## GaIn2BAs4 in Pmm2, orthorhombic, point defect S_{As} (next to 2 B), 1 out of 16
PBEsol+D3(BJ) results
remark: doubtful: the moment doesn't fit the electron count, so bands are partly filled on this k-mesh
net spin magnetization integrated over the cell: 0.719 Bohr magnetons
max. atomic spin moment m_s: 0.072 Bohr magnetons

## Sr2NiGe2 in C2/m, (010) surface, 4.3 Å film
DFT-PBEsol results
surface energy σ: 0.74 J m⁻²

## LaB2C6 in P6/mmm, hexagonal
DFT-PBEsol results
elastic modulus C33: 195.6 GPa
elastic modulus C44: 12.78 GPa
highest Gamma-point phonon wavenumber of the calculated cell: 1332 cm-1
isotropic Poisson ratio (VRH): 0.288

## Mg4GaSn in P4/mmm, (101) surface, 15.2 Å film
OFR2 results
WF: 3.65 eV